compound; symmetry; functional; remark; bulk over shear modulus; longitudinal sound speed [km/s]; transverse sound speed [km/s]; mean sound speed [km/s]; Debye temperature [K]; minimum lattice thermal conductivity [W/(m K)]
YAgSn2; P4/mmm, tetragonal; r²SCAN; metallic, and in good metals electrons carry most of the heat; 2.78; 3.68; 1.81; 2.03; 211; 0.50
Ca2MnO3; I4/mmm, tetragonal; r2SCAN+U; -; 1.58; 7.65; 4.48; 4.97; 632; 1.7
Hf2IrGe; P2_1/m, monoclinic; r²SCAN; metallic, and in good metals electrons carry most of the heat; 2.34; 4.17; 2.18; 2.43; 273; 0.67
ZrCoCu; Cmcm; r²SCAN; metallic, and in good metals electrons carry most of the heat; 2.86; 5.43; 2.65; 2.98; 364; 1.0
Ni9In2Sb; P4/mmm, tetragonal; r²SCAN; metallic, and in good metals electrons carry most of the heat; 2.11; 5.48; 2.96; 3.30; 422; 1.2
Mg2B; R3m, rhombohedral; r²SCAN; metallic, and in good metals electrons carry most of the heat; 1.60; 7.76; 4.53; 5.02; 596; 1.5
Sr2Pd4Ge3Bi; P-4m2, tetragonal; r²SCAN; metallic, and in good metals electrons carry most of the heat; 3.84; 3.83; 1.68; 1.90; 204; 0.52
In3GaBi4; P-43m, cubic; r2SCAN+rVV10; metallic, and in good metals electrons carry most of the heat; 2.94; 2.06; 0.99; 1.12; 104; 0.22
ZrRuIrAl; F-43m; r²SCAN; -; 1.84; 5.87; 3.30; 3.67; 438; 1.1
TiMoS3; P2_1/m, monoclinic; r²SCAN; metallic, and in good metals electrons carry most of the heat; 1.49; 6.18; 3.68; 4.07; 472; 1.1
Sr2NiMoO6; I4/m, tetragonal; r2SCAN+U; -; 2.52; 6.34; 3.23; 3.62; 468; 1.3
C30H34O2; P-1, triclinic; r2SCAN+rVV10; -; 2.05; 3.95; 2.15; 2.39; 350; 1.1
Ca3AgGa2; Cmmm, orthorhombic; r²SCAN; metallic, and in good metals electrons carry most of the heat; 1.83; 4.18; 2.35; 2.61; 268; 0.59
ScTiCo; P-62m, hexagonal; r²SCAN; metallic, and in good metals electrons carry most of the heat; 4.16; 5.50; 2.35; 2.65; 311; 0.88
CaAu2Zn3; P6/mmm; r²SCAN; metallic, and in good metals electrons carry most of the heat; 2.52; 3.82; 1.95; 2.18; 246; 0.62
Ca2SeS; R-3m, rhombohedral; r²SCAN; -; 1.43; 5.81; 3.49; 3.86; 396; 0.84
CdZnS2; Pna2_1, orthorhombic; r²SCAN; -; 2.81; 4.74; 2.33; 2.61; 277; 0.66
ScNi3B2; Imma, orthorhombic; r²SCAN; metallic, and in good metals electrons carry most of the heat; 1.80; 7.61; 4.30; 4.78; 658; 1.9
Mg9Si5; R-3c, rhombohedral; r²SCAN; -; 1.45; 7.37; 4.41; 4.88; 541; 1.2
CoNi3Cu2; P-3m1, trigonal; r²SCAN; metallic, and in good metals electrons carry most of the heat; 2.39; 5.75; 2.98; 3.34; 448; 1.3
MgFePd6; P4/mmm, tetragonal; r²SCAN; metallic, and in good metals electrons carry most of the heat; 3.05; 4.78; 2.28; 2.57; 311; 0.86
Sr2LaTaO6; C2/m, monoclinic; r²SCAN; -; 2.78; 5.54; 2.74; 3.07; 369; 1.0
Gd2Si2O7; P21/c; r²SCAN; -; 2.10; 5.48; 2.96; 3.30; 431; 1.2
Hf7TiO16; P-1, triclinic; r²SCAN; -; 2.09; 5.92; 3.20; 3.57; 473; 1.4